Calculated properties

## Y3As2P (P-3m1)
DFT (r2SCAN) results
Y 4d PDOS at EF (states/eV/Y atom): 0.080
As 4s PDOS at EF (states/eV/As atom): 0.00
As 4p PDOS at EF (states/eV/As atom): 0.076
P 3p PDOS at EF (states/eV/P atom): 0.060

## CuTi₂Te₄ (Fd3̄m)
r²SCAN+rVV10 results
Cu 3d PDOS at EF (states/eV/Cu atom): 0.053
Ti 3d PDOS at EF (states/eV/Ti atom): 1.40
Te 5s PDOS at EF (states/eV/Te atom): 0.005
Te 5p PDOS at EF (states/eV/Te atom): 0.11